DFT results

According to HSE06, on the structure from r2SCAN+U, of the electrons alone, at long wavelengths, Gd2ZrO5 in P21/c has a refractive index of 2.026 and a birefringence of 0.074.
According to PBE0, of the electrons alone, at long wavelengths, Hf₇Ca₂O₁₆ in R-3, rhombohedral has a birefringence of 0.015 and a refractive index of 1.994.
At the r2SCAN level, Hf₄NaN₅ in Immm, orthorhombic shows a shear modulus of 167 GPa and a Young's modulus of 402 GPa.
At the r2SCAN, without spin-orbit coupling, over all directions level, scheelite-type zirconium germanate shows a mean electron mass of 1.22 electron masses.
At the r2SCAN level, GaHf₃C₂ in P6₃/mmc, hexagonal shows a density of 11.61 g/cm³, an energy above competing phases of -8 meV/atom, a cohesive energy of 7.19 eV/atom and a states at Fermi level of 0.20 per eV per atom.
At the r2SCAN+rVV10 level, K₃AsSe₃ in P2₁3, cubic shows a net moment of 0.00 μB per atom.
At the r2SCAN level, GaCo₄Fe₂Si in P4/mmm, tetragonal shows a density of 8.30 g/cm³, an energy above competing phases of -7 meV/atom, a cohesive energy of 4.81 eV/atom and a states at Fermi level of 0.17 per eV per atom.
According to HSEsol, InCdSbTe in R3m, rhombohedral has a calculated band gap of 0.82 eV.
At the r2SCAN+rVV10 level, a (001) slab of Bi₃Sn₃La₂ in Pmmm, orthorhombic shows a surface energy of 0.58 J/m².
In experiments on FeB (Pnma), the work function is 3.6 eV. At the r2SCAN level, a (210) slab of B27 iron monoboride shows a work function of 5.03 eV.
At the HSE06 level, Bi₁₆O₂₅ in I-42m, tetragonal shows a calculated band gap of 0.55 eV.
According to phonons alone in r2SCAN, at 300 K, PdGe₂ in Pnnm, orthorhombic has a mean free path of electrons at 300 K in r2SCAN, with any correction for spin-orbit coupling of 7.5 nm and a phonon-limited resistivity at 300 K of 19.64 μΩ cm.